an N vacancy with added 2 H near the interface of Si3N4 on the polar faces of Al0.25Ga0.75N, 1.4 Å into the Al0.25Ga0.75N from interface 1, the metal face, (0001), of Al0.25Ga0.75N against Si3N4; r²SCAN (remark: one site in one model; its depth differs with its charge; not checked against measurements); binding energy (positive if bound) relative to 2 separate atoms of interstitial H 5.8 Å into the Al0.25Ga0.75N (Fermi level at the CBM of Al0.25Ga0.75N): 1.98 eV